Computed values

1. 4H-silicon carbide [P63mc], In-on-Si substitution (In(Si)), ground-state structure at each charge state q: HSE06 (remark: not checked against measurements) minimum principal component of the elastic dipole tensor for q = 0 (positive = expansive) 10.0 eV, middle principal value of the elastic dipole tensor Pij at q = 0 (positive = expands the crystal) 17.1 eV, largest principal value of the elastic dipole tensor in charge state 0 (positive for lattice expansion) 17.5 eV
2. baddeleyite-type hafnium dioxide, La-on-Hf substitution (La(Hf)), ground-state structure at each charge state q: r2SCAN (remark: not checked against measurements) lowest principal value of the force dipole tensor at defect charge q = -1, Fermi level at the top of the valence band (positive when it dilates the crystal) 13.2 eV, middle principal elastic dipole moment at charge -1, Fermi level at VBM (sign convention: positive expands the crystal) 19.8 eV, P_max(q = -1, EF = E_VBM), largest eigenvalue of the elastic dipole tensor (positive = expansion) 25.5 eV